missing oxygen atom in amorphous Ga-Zn oxide with an Ga-to-Zn atomic ratio of 5:1, 174-atom sample no. 4 by DD-PBE0 (remark: a learned potential made the glass; not checked against measurements) => percolation barrier for migration, referenced to the deepest site, charge +2 1.45 eV
IrAl (Pm-3m), (111) surface, outer planes as cut: Al/Ir/Al/Ir at depths of 0.0/0.9/1.7/2.6 Å by r2SCAN+rVV10//rev-vdW-DF2 (remark: not checked against measurements) => surface energy (at mid-range chemical potentials) 2.34 J/m²